First-principles data

At the r2SCAN level, the (211) surface of Hf2N [P42/mnm] shows a surface energy of 2.43 J/m2. According to r2SCAN, a (22-1)-oriented monoclinic V3Bi2Cs3O12 surface [#9] (remark: perhaps lowered by a distortion) has a surface energy of 0.34 J/m2. According to r2SCAN, a (116)-oriented tetragonal In3CuPd2Ti3Li2 surface [#119] has a surface energy of 1.63 J/m2. According to r2SCAN+rVV10, the (201) surface of As2Se3 [C2/m] has a surface energy of 0.22 J/m2.